Calculated properties

Q: What does HSEsol give for Zr3Ni3Sb4 [I-43d]?
A: The E_f is -0.9 eV per atom.